PBE run on PtNiSi2 (#31), (100) facet, film 5.3 angstroms in thickness finished: surface formation energy = 1.5 J/m^2